Computed values

According to DFT (PBEsol), CsRbAl2S4 (C2) (uniaxially strained by -3% along [010], zero transverse strain) has an energy relative to the unstrained structure of 2.169 meV/atom and a uniaxial tensile stress (negative in compression) of -0.838 GPa.
At the DFT (r2SCAN) level, Be2SnGeAs4 (I-4) (+2% biaxial strain in the (001) plane) shows an energy relative to the unstrained structure of 6.833 meV/atom and an average in-plane normal stress (+ tensile, − compressive) of 2.530 GPa.
At the hybrid DFT (HSE06) level, Hg2Zn3S2Te3 (R3m) (+1% (10-10) biaxial strain) shows an energy relative to the unstrained structure of 1.594 meV/atom and an average in-plane normal stress (+ tensile, − compressive) of 0.891 GPa.
At the GFN1-xTB (tight binding) level, PbTe (P63/mmc) (-0.8% uniaxial strain along [11-20]) shows an energy relative to the unstrained structure of 0.234 meV/atom and a uniaxial tensile stress (negative in compression) of -0.377 GPa.
At the DFT (r2SCAN) level, silica (I-42d) (uniaxially strained by +3% along [110], zero transverse strain) shows an energy relative to the unstrained structure of 2.309 meV/atom and a uniaxial tensile stress (negative in compression) of 1.665 GPa.
According to GFN1-xTB (tight binding), wurtzite indium phosphide (uniaxial strain ε = -0.8% along [11-20]) has an energy relative to the unstrained structure of 0.403 meV/atom and a uniaxial tensile stress (negative in compression) of -0.595 GPa.
According to rVV10, γ-indium monoselenide (R3m) (uniaxially strained by -3% along [1-100], zero transverse strain) has an energy relative to the unstrained structure of 5.412 meV/atom and a uniaxial tensile stress (negative in compression) of -1.927 GPa.
According to PET-OMAD-S (machine-learned potential), SnGe2C (R3m) (+2% (0001) biaxial strain) has an energy relative to the unstrained structure of 9.401 meV/atom and an average in-plane normal stress (+ tensile, − compressive) of 3.812 GPa.
According to mBEEF, B5N3PAs (Imm2) (+1.5% (100) biaxial strain) has an energy relative to the unstrained structure of 6.748 meV/atom and an average in-plane normal stress (+ tensile, − compressive) of 9.069 GPa.
According to r2SCAN+D3(BJ), rhombohedral tungsten disulfide (under +3% shear between [1-100] and [11-20]) has an energy relative to the unstrained structure of 5.002 meV/atom and a shear stress of 2.968 GPa.
At the GFN1-xTB (tight binding) level, GeSi3 (Pmmn) (+3% (001) biaxial strain, out-of-plane dimension fixed) shows an energy relative to the unstrained structure of 20.25 meV/atom and an average in-plane normal stress (+ tensile, − compressive) of 4.310 GPa.
At the r2SCAN+D3(BJ)-ATM level, CdZn3O4 (R3m) (-1.6% (11-20) biaxial strain) shows an energy relative to the unstrained structure of 3.748 meV/atom and an average in-plane normal stress (+ tensile, − compressive) of -2.867 GPa.
At the DFT (PBEsol) level, Ge2Sn3 (R3m) (+3% (0001) biaxial strain) shows an energy relative to the unstrained structure of 16.77 meV/atom and an average in-plane normal stress (+ tensile, − compressive) of 2.855 GPa.
At the PET-OMAD-S (machine-learned potential) level, Y2SSe2 (Immm) (+3% biaxial strain in the (100) plane) shows an energy relative to the unstrained structure of 16.94 meV/atom and an average in-plane normal stress (+ tensile, − compressive) of 3.083 GPa.
According to BEEF-vdW, Sr2CaPbTe4 (P2/m) (+1% uniaxial strain along [001]) has an energy relative to the unstrained structure of 0.485 meV/atom and a uniaxial tensile stress (negative in compression) of 0.432 GPa.
According to DFT (PBEsol), 8H-zinc sulfide (+1.6% (11-20) biaxial strain) has an energy relative to the unstrained structure of 4.253 meV/atom and an average in-plane normal stress (+ tensile, − compressive) of 2.209 GPa.